First-principles data

Si-site As at the junction of amorphous Pt₀.₅₀Si₀.₅₀ with Si (sample no. 2, layer 1, site no. 1, local environment: 2 Pt, 2 Si)
functional: HSE06 + spin-orbit coupling
energy of segregation from the bulk: -0.88 eV
electron barrier height shift: -0.133 eV